Simulation summary

crystal; space group; case; method; electron conductivity effective mass at room temperature and a carrier concentration of 10¹⁹ cm⁻³ [m_0]; maximum n-type power factor at room temperature (τ = 10 fs) [μW/(cm K²)]; peak thermoelectric power factor (PF) for electrons along the most favorable axis at room temperature with a constant relaxation time of 10 fs [μW/(cm K²)]; m*_cond (10¹⁹ holes/cm³, 300 K) [m_0]; power factor S²σ at optimal hole doping at room temperature for a relaxation time of 10 fs [μW/(cm K²)]; peak thermoelectric power factor (PF) for holes along the most favourable axis at room temperature with a constant relaxation time of 10 fs [μW/(cm K²)]
trigonal InMgAsTe; P3m1, trigonal; temperature: 300, doping: 19; r2SCAN with spin-orbit coupling; 0.10; 1.1; 1.4; 0.60; 4.6; 4.8